Simulation summary

formula	symmetry	measured	method	remark	E_form [eV atom⁻¹]
SnSe2	Fd-3m	SnSe2 (P-3m1): formation enthalpy -124.7 kJ/mol (298 K)	LDA	-	-0.3
La-Ni-Sn compound La₂NiSn₃	Pmm2	-	BEEF-vdW	-	-0.6
AgSc₃As₂Se₂	P4̄m2	-	HSE06	-	-1.1
MgIn₄As₄Se	R3m	-	TPSS	doubtful: it includes the strain energy of another functional's geometry	-0.4